| compound | symmetry | functional | film k at 365 nm | film RI at 365 nm |
|---|---|---|---|---|
| ZrMnPt6 | P4/mmm, no. 123 | r2SCAN, with independent particles | 3.41 | 2.34 |
| BiScO4 | P2/c, no. 13 | r2SCAN with the gap of HSE06, with independent particles | 0.42 | 2.75 |